crystal  method  result
P-3m1 SrMg2As2(0001)/R-3c LaAlO3(01-12) junction  r2SCAN+rVV10  shortest nearest-neighbor distance across the interface 1.91 Å
Fm-3m ThN(100)/I-42m Cu2ZnGeSe4(001) junction  r2SCAN+rVV10  shortest nearest-neighbor distance across the interface 2.09 Å; interfacial dipole energy -2.19 eV
Pa-3 PdAs2(110)/I4_1/amd CaCrO4(101) junction  r2SCAN+rVV10  shortest nearest-neighbor distance across the interface 2.34 Å; interfacial dipole energy 1.05 eV
Pnnm PtGe2(010) on I-42d CuBS2(110)  r2SCAN+rVV10  shortest nearest-neighbor distance across the interface 2.10 Å; interfacial dipole energy 0.32 eV
P4/mmm CoPt(001)/Aem2 Bi2TeO5(100) junction  r2SCAN+rVV10  shortest nearest-neighbor distance across the interface 1.96 Å; interfacial dipole energy 0.66 eV
Fd-3m C(110)/R3c BaB2O4(11-20) junction  r2SCAN+rVV10  shortest nearest-neighbor distance across the interface 1.39 Å
Fm-3m ScSb(100)/P6_3/mmc MoTe2(0001) junction  r2SCAN+rVV10  shortest nearest-neighbor distance across the interface 3.76 Å; interfacial dipole energy 0.05 eV
Fd-3m C(111)/P-3m1 CaZn2P2(0001) junction  r2SCAN+rVV10  shortest nearest-neighbor distance across the interface 2.00 Å